{"compound": "the reaction Mo(N(CH3)2)4* + H* → Mo(N(CH3)2)3* + HN(CH3)2* on Si-terminated tetragonal MoSi2(112) precovered with 4.8 H per nm²", "system": "1.65 nm² cell", "method": "r²SCAN+rVV10//rev-vdW-DF2", "remark": "the same calculation in rev-vdW-DF2 missed its lab check on clean surfaces' barriers; the barrier may be too low, as DFT didn't follow the whole path; DFT didn't follow the whole path", "activation energy Ea (reference: reactants adsorbed separately) [eV]": 1.48}
{"compound": "freestanding Hf0.5Zr0.5O2 membrane with (001) faces and 6 cation layers, derived from the monoclinic P21/c polymorph", "system": "Hf and Zr in alternate planes, 2×1 cell, bare, doped with 1 Ti for Hf per 53 Å² cell, dopants in the second cation layer at the face with the lower vacuum level before doping", "method": "one-shot HSE06 on r²SCAN+rVV10 orbitals and geometries", "remark": "the same calculation in r2SCAN+rVV10 missed its lab check", "segregation energy relative to the slab center (negative = favorable) [eV per Ti]": -0.111}
{"compound": "CoAl", "space_group": "Pm-3m", "system": "randomly placed interstitial C atoms, 11.8 per 100 lattice sites, begun with parallel moments, atoms at rest, averaged over directions, two spin channels in parallel", "method": "LDA + Kubo-Greenwood on PBEsol geometries", "remark": "not checked against measurements; spin mixing could raise it; a cell changed shape, which a film might not allow; not fully relaxed", "residual resistivity ρ0 [uOhm cm]": 158, "ρ_res/c (c = defect concentration) [μΩ cm per % of sites]": 13}
{"compound": "hydroxylated (0001) surface of wurtzite ZnO with 5.6 bridging OH groups per nm²", "system": "band of the O-H stretch of OH bonded to three Zn (3 modes per cell) at the reacting site before the step O-H* + HfCl4 → O-HfCl3* + HCl, 1.1 nm² cell", "method": "GGA-PBEsol", "remark": "such values missed their lab check in r2SCAN+rVV10; the slab has an unscreened polarization field", "intensity-weighted ⟨ν̃_harm⟩ [cm-1]": 3704}
{"compound": "silanol-terminated SiO2(101) in the α-cristobalite structure, αOH = 4.9 OH/nm² (single silanols only)", "system": "reaction O-Ni(C5H5)* + HCOOH → O-Ni(O2CH)* + CpH (co-reactant's ligand exchange; following O-H* + NiCp2 → O-Ni(C5H5)* + CpH; the grafted Ni is bonded to one O of the surface), 1.63 nm² cell", "method": "r²SCAN+rVV10", "product-state bond length of the newly formed Ni–O bond [Å]": 2.02}
{"compound": "monoclinic hafnium dioxide", "system": "Si–Nb complex (Si_Hf–Nb_Hf), charge 0, spin 1/2, about C1 symmetry, nucleus: Hf with 7 O at 2.09 to 2.25 Å, 3.44 Å from the atom with the most spin", "method": "DD-PBE0 on HSE06 geometries", "remark": "hardly checked against measurements for such a metal; the isotropic part lacks core polarization", "¹⁷⁷Hf Fermi contact hyperfine interaction [MHz]": 6.08, "axial part (A∥ − A_iso)/2 of the ¹⁷⁷Hf hyperfine tensor [MHz]": -0.31}
{"compound": "supported Nb_3 cluster on a graphene sheet", "system": "lowest form found, unreacted with the surface", "method": "GGA-PBEsol", "remark": "the same calculation in r2SCAN+rVV10 missed its lab check; the program warned about an electronic state", "Eb/n relative to isolated gas-phase atoms (positive = bound) [eV]": 4.48}
{"compound": "amorphous phase of GeSe2", "system": "one triplet O2 molecule, at one cell's lowest site, centred 3.61 Å from the nearest atom of the undisturbed glass, closest contact O to Se 3.49 Å", "method": "r²SCAN+rVV10", "remark": "not checked against measurements; a learned potential made the glass; the search can miss sites where the gas takes an electron or reacts", "insertion energy (from the gas phase, negative when bound) [eV]": -0.26, "zero-point energy correction to the solution energy [eV]": 0.01}
{"compound": "adsorbed SiHCl3 on the Si-terminated (111) surface of C54-phase TiSi2 at a CH3CH(CH3)O precoverage of 4.4 nm⁻²", "system": "1.36 nm² cell", "method": "rev-vdW-DF2", "remark": "the surface itself rearranges; the layer rearranges into a lower form than its reference; the search may have missed a lower arrangement of the layer", "Bader charge on the adsorbate (net) [e]": 0.00, "adsorption-induced work function change [eV]": -0.21, "highest harmonic wavenumber of the adsorbate [cm-1]": 2236}
{"compound": "adsorbed OOH on Ru(0001) with preadsorbed CH3 at 5.9 per nm²", "system": "1.02 nm² cell", "method": "r²SCAN+rVV10//rev-vdW-DF2", "remark": "the same calculation in rev-vdW-DF2 missed its lab check on clean surfaces; an adsorbed state may be short-lived; a bond is so stretched that an adsorbate may be little more than its pieces; includes a transfer of charge that depends on the cell, and is probably overstated", "ΔE_ads relative to the clean surface (positive = weaker adsorption) [eV]": 0.42}
{"compound": "tetragonal strontium titanium oxide", "system": "Mo substitutional on Ti, charge 0, spin 1, about C4h symmetry, nucleus: Ti with 6 O at 1.93 to 2.00 Å, 3.93 Å from the atom with the most spin, mean of 4 alike", "method": "HSE", "remark": "hardly checked against measurements for such a metal; much of the isotropic part may be the PAW potential's error; some of the distortion may be the host's own; the orbital term is left out, and may be large", "principal value of A(⁴⁷Ti) with the smallest magnitude [MHz]": 0.81, "intermediate-magnitude principal value of the ⁴⁷Ti hyperfine tensor [MHz]": 0.82, "⁴⁷Ti principal hyperfine coupling constant (largest in magnitude) [MHz]": 1.57, "core-polarization contribution to the ⁴⁷Ti isotropic hyperfine coupling [MHz]": 0.89}
{"compound": "boron nitride", "space_group": "No. 216", "system": "Fe substitutional on B, net spin 4 μB at charge +1 and 5 μB at charge 0, in a metastable form at charge +1", "method": "HSE", "remark": "a lower electronic state was found; from an extrapolated curve; such barriers missed their lab check, and real ones can be far lower", "classical hole capture barrier at charge 0 from the configuration coordinate diagram [eV]": 0.00}
{"compound": "wet-etch step in which aqueous HF2⁻ breaks the Ti-O bond of the TiO2 cluster model Ti(OH)2F-OTi(OH)3", "system": "3 further explicit waters, etchant at 1 mol/L, a path on which the metal first binds the new group", "method": "r²SCAN-D4/SMD//B3LYP-D4", "remark": "this method missed its lab check; the change with temperature is unreliable; the metal has fewer neighbors than in many solids, so may react far more easily than its film; the metal may hold too few waters; ωB97M-V's barriers on metals are below measured ones; forms with a further bridge, which can be much lower, were left out", "log10 of the Eyring rate constant per bond (s⁻¹) at 80 °C and 1 M etchant": 4.1}
{"compound": "In-Ga-Zn oxide (amorphous, 3:1:1 metal atomic ratio)", "system": "O atom (bonded to 2 In, 1 Ga and 1 Zn; 2.56 Å from the defect) at an O vacancy holding one H (charge +1; as H on metal; the missing O was bonded to 2 In and 1 Ga; nearest metals Ga at 1.8 Å, In at 2.1 Å, In at 2.6 Å, In at 3.2 Å and In at 3.7 Å)", "method": "r²SCAN", "remark": "not checked against measurements; a learned potential made the glass; without the cell's charged background, about 0.2 eV higher per unit of positive charge; with the core hole its sign may differ", "O 1s BE shift (initial state only) vs. mean O BE of the defect-free film [eV]": 0.50, "initial-state contribution to the O 1s binding energy shift, referenced to the same atom with no defect present [eV]": -0.01}
{"compound": "In-Ga-Zn oxide (amorphous, 3:2:1 metal atomic ratio)", "system": "Zn atom (neighbours O at 2.00, 2.05, 2.06 and 2.09 Å; H at 1.70 Å; nearest metal Ga at 3.07 Å; 1.7 Å from the defect) at interstitial H (charge -1; as H on metal; nearest metals Zn at 1.7 Å, Zn at 1.8 Å, Ga at 3.1 Å, Zn at 3.1 Å and Ga at 3.2 Å)", "method": "r²SCAN", "remark": "not checked against measurements; a learned potential made the glass; usually not the lowest form at this charge; without the cell's charged background, about 0.2 eV higher per unit of positive charge; with the core hole its sign may differ", "Zn 1s BE shift (initial state only) vs. mean Zn BE of the defect-free film [eV]": -0.02, "initial-state contribution to the Zn 1s binding energy shift, referenced to the same atom with no defect present [eV]": -0.10}
{"compound": "amorphous indium gallium oxide with an atomic In:Ga ratio of 1:1", "system": "O atom (bonded to 3 Ga; 3.72 Å from the defect) at an O vacancy with one H 3.7 Å away (charge -1; as H on metal; the missing O was bonded to 1 In and 2 Ga; the metals nearest to the vacant site are In at 1.5 Å, In at 2.0 Å, In at 2.4 Å, In at 3.3 Å and Ga at 3.3 Å)", "method": "HSE06 on r²SCAN geometries", "remark": "such values missed their lab check; a learned potential made the glass; it may ionize in a larger cell; metals trap two of the electrons, and in HSE06 such forms are almost never as stable as charge +1", "¹⁷O quadrupolar coupling constant C_Q [MHz]": 6.00}
{"compound": "BiSbTe3", "space_group": "No. 10", "system": "As substitutional on Sb, an ordered alloy", "method": "r²SCAN+rVV10", "nearest-neighbor As-Te distance (charge state 0) [Å]": 2.78, "As off-site displacement, q = 0 [Å]": 0.03}
{"compound": "dissociation of cyclo[CH2CH2CH2CHCHCH]* into chd* and H* on the Rh(100) surface", "system": "chd: 1,3-cyclohexadiene", "method": "optB88-vdW//rev-vdW-DF2", "remark": "the same calculation in rev-vdW-DF2 missed its lab check", "Ea from the adsorbed reactant [eV]": 0.41}
{"compound": "beta-gallia", "system": "vacancy–F complex (V_Ga–F_O), on the Ga site with 4 O neighbours at a mean 1.84 Å and the O site with 3 Ga neighbours at a mean 1.91 Å, net spin 3 μB at charge +1 and 2 μB at charge 0, in a metastable form at charge 0", "method": "DD-r²SCAN", "remark": "the spin is unsure; the host also self-traps holes; such barriers missed their lab check, and real ones can be far lower", "Marcus-theory energy barrier to hole capture, initial charge 0 [eV]": 0.04}
{"compound": "LaF3(0001)", "system": "ligand transfer F* + BBr3 → Br* + BFBr2, which hands Br to a top La atom (originally bonded to 9 F), 1.33 nm² cell", "method": "r²SCAN+rVV10", "remark": "not checked against measurements", "reactant adsorption energy before reaction (negative means binding) [eV]": -1.45, "overall reaction energy, separated reactants to separated products [eV]": -0.92, "reaction energy before product desorption, relative to the separated reactants [eV]": -2.20, "product desorption energy [eV]": 1.28}
{"compound": "baddeleyite (zirconium oxide)", "system": "Ir substitutional on Zr, charge 0, spin 1/2, about C1 symmetry, nucleus: O with 3 Zr at 2.08 to 2.15 Å, 2.77 Å from the atom with the most spin", "method": "HSE", "isotropic ¹⁷O hyperfine constant A_iso [MHz]": -16.5, "anisotropic ¹⁷O hyperfine coupling constant b (A∥ = a + 2b) [MHz]": -6.23, "eQV_zz/h at the ¹⁷O nucleus [MHz]": 1.45, "η": 0.43, "Voronoi spin population of the atom [electrons]": 0.040, "s-orbital spin population in the atom's PAW sphere [electrons]": 0.002}
{"compound": "clean Mo(110)", "system": "C atom (bonded to H, 2 C and Ru; one of 4 alike) of intact adsorbed (2,4-dimethylpentadienyl)(ethylcyclopentadienyl)ruthenium, coverage 0.89 per nm²", "method": "r²SCAN ΔSCF on r²SCAN+rVV10 geometries", "remark": "not checked against measurements; partly dissociated, with a bond stretched by over 18%", "initial-state part of the C 1s shift (relative to C bonded to H, 2 C and Ru in gaseous Ru(EtCp)(dmpd), a mean over 4 such atoms, after adding the adsorbate-free surface's work function) [eV]": 1.50}
{"compound": "gas-phase dissociation P(NMe2)3 → P(NMe2)2 + NMe2", "method": "CCSD(T)//ωB97X-D3(BJ)", "remark": "not checked against measurements", "BDE(0 K) [eV]": 3.01}
{"compound": "SiHI2 adsorbed on the Si-terminated Mo3Si(110) surface pre-covered by 4.4 Cl nm⁻²", "system": "1.35 nm² cell", "method": "r²SCAN+rVV10//rev-vdW-DF2", "remark": "the same calculation in rev-vdW-DF2 missed its lab check on clean surfaces; the layer rearranges into a higher form than its reference, and a lower one may exist", "formation energy referenced to gas-phase HI, SiH4 and H2 [eV]": -3.37}